HSE06 run on zinc-blende gallium monoarsenide, Si–O complex (Si(Ga)–O(As)) (remark: the host may rearrange around O_As(-1)) finished: E_bind (O(As)′ + Si(Ga)^• -> (O(As)–Si(Ga))^×, energy released on pairing) = 0.91 eV